Task: estimate the DFT-r2SCAN result for MoNi9Si2 (P4/mmm, no. 123).
Answer: width of the hyperbolic region 0.00 eV and mean interband ε″ (800–2500 nm) 53

Q: What does DFT-r2SCAN give for Mn2FeNi (P4mm, no. 99)?
A: The width of the hyperbolic region is 0.00 eV and the mean interband ε″ (800–2500 nm) is 56.

Task: estimate the DFT-r2SCAN result for Sc6AsSe3S2 (C2/m, no. 12).
Answer: width of the hyperbolic region 0.28 eV and mean interband ε″ (800–2500 nm) 16

Task: estimate the DFT-r2SCAN result for Sc2Ni2Ge (C2/c, no. 15).
Answer: width of the hyperbolic region 0.00 eV and mean interband ε″ (800–2500 nm) 39

Task: estimate the DFT-r2SCAN result for Sr2Pt3AgGe4 (P-4m2, no. 115).
Answer: width of the hyperbolic region 0.00 eV and mean interband ε″ (800–2500 nm) 36

Q: What does DFT-r2SCAN give for NbWMo (C2/m, no. 12)?
A: The width of the hyperbolic region is 0.00 eV and the mean interband ε″ (800–2500 nm) is 35.

Task: estimate the DFT-r2SCAN result for Ca3Rh8In (R3m, no. 160).
Answer: width of the hyperbolic region 0.00 eV and mean interband ε″ (800–2500 nm) 57

Q: What does DFT-r2SCAN give for Ca4RhP (P4/mmm, no. 123)?
A: The width of the hyperbolic region is 0.11 eV and the mean interband ε″ (800–2500 nm) is 2.9.

Q: What does DFT-r2SCAN give for Mo3Cr (Cmmm)?
A: The width of the hyperbolic region is 0.00 eV and the mean interband ε″ (800–2500 nm) is 58.

Task: estimate the r²SCAN+rVV10 result for Ba3Si2N2 (P21/m, no. 11).
Answer: width of the hyperbolic region 0.65 eV and mean interband ε″ (800–2500 nm) 2.1

Task: estimate the DFT-r2SCAN result for La2MgPd3Zn4 (P-4m2, no. 115).
Answer: width of the hyperbolic region 0.00 eV and mean interband ε″ (800–2500 nm) 47

Task: estimate the DFT-r2SCAN result for Sr7Nb6O21 (R-3, no. 148).
Answer: width of the hyperbolic region 0.29 eV and mean interband ε″ (800–2500 nm) 6.5